DFT results

compound, case, method, remark, result
"2D NbOClI (NbOI2 prototype), Cl top / I bottom", "polar input structure, geometry optimized", DFT (r2SCAN), not checked against measurements, lattice constant along the metal-oxygen chain axis 3.895 Å; lattice constant along the halogen-bridged axis 7.182 Å; thickness between its outer atomic planes 4.23 Å; metal dimerization (long minus short metal-metal distance across the halogen bridges) 1.095 Å; in-plane 2D polarization 141 pC/m; electrostatic potential step (vacuum above minus below) -1.039 V
"2D TaOClBr (NbOI2 prototype), Cl top / Br bottom", "polar input structure, geometry optimized", DFT (r2SCAN), not checked against measurements; it has no polar well, lattice constant along the metal-oxygen chain axis 3.841 Å; lattice constant along the halogen-bridged axis 6.818 Å; thickness between its outer atomic planes 4.08 Å; metal dimerization (long minus short metal-metal distance across the halogen bridges) 0.952 Å; electrostatic potential step (vacuum above minus below) -0.437 V